When BiInS2 (space group C2/m) is calculated with DFT (PBEsol), the E_f is -0.44 eV atom⁻¹.
When Hg5Se2Te3 (space group R3m) is calculated with r²SCAN+D3(BJ) (remark: doubtful: it includes the strain energy of another functional's geometry), the E_f is -0.18 eV atom⁻¹.